Simulation summary

When a gas-phase MoOCl₄ + BCl₃ → Mo(BCl₂O)Cl₅ addition intermediate (singlet, both breaking and forming bonds present) is calculated with PW6B95-D3(BJ)//ωB97X-D3(BJ) (remark: not checked against measurements), the enthalpy relative to the separated reactants at 298 K is 24.5 kJ/mol.

We ran ωB97M-V//ωB97X-D3(BJ) on an intermediate complex in the ligand exchange NbBr₅ + Al(C₂H₅)₃ → Nb(C₂H₅)Br₄ + Al(C₂H₅)₂Br in the gas phase (singlet, both breaking and forming bonds present) (remark: not checked against measurements) and found that its enthalpy relative to the separated reactants at 298 K is -75.1 kJ/mol.

We ran PW6B95-D3(BJ)//ωB97X-D3(BJ) on the pre-reaction complex of the gas-phase ligand exchange NbI₅ + BH₃ → NbHI₄ + BH₂I (in the singlet electronic state) (remark: not checked against measurements) and found that its enthalpy relative to the separated reactants at 298 K is -36.7 kJ/mol.

We ran ωB97M-V//ωB97X-D3(BJ) on the reactant complex for gas-phase oxidative addition of Si₂H₆ to Co(CO)₂(NO) to give Co(SiH₃)₂(CO)₂(NO) (in the singlet electronic state) (remark: not checked against measurements; spin-contaminated) and found that its enthalpy relative to the separated reactants at 298 K is -60.0 kJ/mol.

We ran PW6B95-D3(BJ)//ωB97X-D3(BJ) on an intermediate complex in the ligand exchange ZrF₄ + AlH₃ → ZrHF₃ + AlH₂F in the gas phase (singlet, both breaking and forming bonds present) (remark: not checked against measurements) and found that its enthalpy relative to the separated reactants at 298 K is -111.6 kJ/mol.

When the reactant complex of the gas-phase reaction WCl5 + Si(CH3)(OSiH3)3 → W(CH3)Cl4 + SiCl(OSiH3)3 (doublet; second reactant: a molecular model of a methyl; surface modeled: a low-k organosilicate) is calculated with ωB97M-V//ωB97X-D3(BJ) (remark: not checked against measurements; strong spin-orbit coupling is left out), the enthalpy relative to the separated reactants at 298 K is -53.2 kJ/mol.

When the encounter complex of RhCl(CO)₂ and CH₃CH(CH₃)OH in the gas-phase protolysis yielding Rh(CH₃CH(CH₃)O)(CO)₂ and HCl (in the singlet electronic state) is calculated with ωB97M-V//ωB97X-D3(BJ) (remark: not checked against measurements), the enthalpy relative to the separated reactants at 298 K is -125.6 kJ/mol.

We ran r2SCAN-D4//ωB97X-D3(BJ) on the reactant complex of the gas-phase reaction Si(CH3)3(NHSi(CH3)3) + Si(NH2)4 → Si(CH3)3(NH2) + Si(CH3)3(NHSi(NH2)3) (singlet; second reactant: a molecular model of an amino group; surface modeled: silicon nitride) (remark: not checked against measurements) and found that its enthalpy relative to the separated reactants at 298 K is -27.8 kJ/mol.